Computed values

PBE run on Bi₄SeTe₅, sheet, ε = +2% along the shortest lattice translation, zero transverse strain finished: electron effective mass m* = 0.10 mₑ